Simulation summary

One HCl molecule in densified SiO₂ glass (at the bottleneck of one simulation cell, within a ring of 10 Si and 10 O, centered 2.08 Å from the nearest atom of the unperturbed glass, shortest contact H···O 1.97 Å) was studied in r2SCAN+rVV10 (remark: the glass is a bond-switching model; for the intact gas, which may also react with the glass), where its length of the hop over the barrier equals 4.3 Å, its largest net move of an atom of the glass in the hop over the barrier equals 0.4 Å, its barrier of that single hop from its shallower side (at coarser settings) equals 1.02 eV and its barrier of that single hop from its deeper side (at coarser settings) equals 2.12 eV.
One CO molecule in organosilicate glass (SiCOH) with two methyl groups to three Si (modelled as Si27C18O45H54) (at one cell's bottleneck, centred 1.38 Å from the nearest atom of the undisturbed glass, closest contact O to H 2.39 Å) was studied in r2SCAN+rVV10 (remark: the glass is a bond-switching model; one of the path's saddles is unconfirmed, so the barrier may be too low), where its length of the hop over the barrier equals 6.5 Å, its largest net move of an atom of the glass in the hop over the barrier equals 1.8 Å, its barrier of that single hop from its shallower side (at coarser settings) equals 0.35 eV and its barrier of that single hop from its deeper side (at coarser settings) equals 0.48 eV.